DFT results

ordered Zr0.5Ti0.5N (#123)
functional: DFT (PBE)
remark: doubtful: it includes the strain energy of another functional's geometry
formation energy from the elements: -1.67 eV/atom

Sr2CuO4 (#139)
functional: DFT (PBE)
remark: doubtful
density of states within about 0.4 eV of the Fermi energy: 0.344 states/eV per atom

cubic SrF2 (Fm-3m), (111) surface, 10.1 Å film
functional: PBEsol+D3(BJ)
EA: 1.41 eV

1T-HfTe2, lutetium incorporated on the hafnium sublattice, 25% Lu substitution
functional: DFT (PBE)
density of states within about 0.4 eV of the Fermi energy: 0.249 states/eV per atom